First-principles data

monoclinic HfVSeTe₃ in Pm, No. 6 by optB86b-vdW -> density of states N(E) averaged over approximately EF ± 0.2 eV 0.502 states/eV per atom, DOS spin polarization near EF 62.76 %, largest atomic spin magnetic moment 1.425 μ_B